First-principles data

According to DFT-r2SCAN, the (11-20) surface of Cu2NiCo4 [R-3m] (6.2 Å film) has a N(E) within ~0.2 eV of EF of 0.745 states/eV per atom, a spin polarisation near the Fermi level of -62.86 % and a largest local spin magnetic moment μ_spin of 2.020 μ_B. According to AM05, the (100) surface of TiAuAl [I4mm] (8.8 Å film) has a N(E) within ~0.2 eV of EF of 0.833 states/eV per atom. At the DFT-PBEsol level, the (1 1 0) surface of Ag7Au3 [C2/m] (7.8 Å film) shows a N(E) within ~0.2 eV of EF of 0.307 states/eV per atom. At the r2SCAN+SOC level, the (0 1 0) surface of Ga4Ca [C2/m] (6.1 Å film) shows a N(E) within ~0.2 eV of EF of 0.273 states/eV per atom. According to DFT-HSE06, the (11-20) surface of La3P2 [R-3m] (6.2 Å film) has a N(E) within ~0.2 eV of EF of 0.774 states/eV per atom. According to DFT-PBEsol, the (1 0 1) surface of CuAu2Sc3 [P4/mmm] (12.6 Å film) has a N(E) within ~0.2 eV of EF of 0.698 states/eV per atom. At the DFT-HSE06 level, the (1 1 0) surface of ordered Ba1.5Ca0.5Mg [P4/mmm] (9.0 Å film) shows a N(E) within ~0.2 eV of EF of 1.161 states/eV per atom. According to DFT-r2SCAN, Cu5Ni [Amm2] has a N(E) within ~0.2 eV of EF of 0.433 states/eV per atom.